DFT results

| compound | symmetry | method | ratio of absorption cross-section to particle volume for a small sphere suspended in water at wavelengths of 400 to 700 nm [μm²/μm³] | ratio of absorption cross-section to particle volume for a small sphere suspended in water at wavelengths of 700 to 1350 nm [μm²/μm³] |
|---|---|---|---|---|
| La3Al4Ge4 | C2/m | r2SCAN | 14 | 4.6 |
| YZr4N6 | Cmcm | r2SCAN | 2.9 | 15 |